DFT results

compound & space group & system & experiment & functional & calculated smallest direct gap [eV] \\
\hline
rock-salt NaF & Fm-3m & -1.6% biaxial strain in the (001) plane & unstrained NaF (NaCl structure, Fm-3m): band gap = 11.6 eV & HSE06@PBE & 8.658 \\
GaInO3 & Cmc2_1, #36 & +2% equibiaxial strain in (010), other strain components zero & unstrained GaInO3 (β-Ga2O3 type, C2/m): band gap = 3.3 eV (approximate) & LAK & 2.442 \\
ZnMgAsH & R-3m, #166 & - & - & HSE06 & 2.481 \\
C16H11ClO & P1, #1 & +1% equibiaxial strain in (001), other strain components zero & - & r²SCAN+D3(BJ) & 2.406 \\